Computed values

Task: estimate the r²SCAN+rVV10 result for the HfSnS$_3$(1 0 2) surface in Pnma.
Answer: E$_{surf}$ 0.31 J/m²